Simulation summary

We ran r²SCAN+rVV10 on a loss peak (mostly the bend of OH bonded to Si) in the infrared difference spectrum (after less before, reacting groups only, field normal to the surface, 20 cm-1 line width) of the step O-H* + (O)2Hf(C5H5)(NMe2)* → (O)3Hf(C5H5)* + HNMe2 (earlier: HfCp(NMe2)3 binds at O-H and loses NMe2 as HNMe2, then the grafted group loses NMe2 as HNMe2 to another O-H) on amorphous SiO2 with 4.1 OH/nm² (slab model with a cell area of 1.5 nm²) (remark: not checked against measurements; one small patch, and a learned potential made the glass; the product may have lower forms) and found that its loss of infrared intensity per cell, expressed as that of a single line of equal height is 29 km/mol.